Simulation summary

rev-vdW-DF2//r²SCAN+rVV10 predicts that the etch step (*O)3SiF + HCl(g) → (*O)2SiClF + *OH (HCl breaking the Si-O back bond) on α-quartz SiO2(10-10) with 7.6 vicinal silanols per nm² (1.31 nm² cell) (remark: not checked against measurements) has an initial-state adsorption energy Ead (negative for binding) of -0.49 eV and an energy change on forming the product from the separated reactants of 0.21 eV.